Formula, Case, Method, Remark, 0 K thermochemical threshold energy [eV]
the gas-phase dissociative ionization e⁻ + Ir(hfac)(CO)2 → Ir(CO)2 + hfac⁺ (rearranged) + 2 e⁻, hfac: hexafluoroacetylacetonato, B2GP-PLYP-D3(BJ)//ωB97X-D3(BJ), not checked against measurements, 14.95
gas-phase dissociative ionization e⁻ + SbCl2(OEt) → SbCl2⁺ + OEt + 2 e⁻, -, r²SCAN-D4//ωB97X-D3(BJ), not checked against measurements; a structure keeps a stray imaginary mode, 11.25